| Formula | Symmetry | Theory | Calculated minimum direct energy gap [eV] |
|---|---|---|---|
| Al2Se2S | Cm | RS-DDH | 3.475 |